{"formula": "Nb7Au", "sg": "P4/mmm", "case": "at 8 GPa", "xc": "rev-vdW-DF2", "mean atomic volume [Å³ per atom]": 17.2}